Simulation summary

When a slab model of the orthorhombic Pbcn Hf<sub>0.5</sub>Zr<sub>0.5</sub>O<sub>2</sub> (110) surface (free-standing, 4 cation layers) (indexed on a 5.0 × 5.7 × 5.2 Å cell, Hf and Zr in alternate planes, with 2 H2O taken up on each face per 39 Å² cell) is calculated with one-shot HSE06 on r²SCAN+rVV10 orbitals and geometries (remark: not checked against measurements; sensitive to the arrangement of H; the k-mesh can miss a band edge), the ionisation potential averaged over the two faces is 8.18 eV, the E<sub>vac</sub> − E<sub>CBM</sub> averaged over both faces is 1.70 eV and the theoretical bandgap energy (counting any surface states) is 6.5 eV.